{"compound": "RbAgTe", "space_group": "No. 109", "method": "r2SCAN+rVV10", "conduction-band effective mass [m0]": 0.13}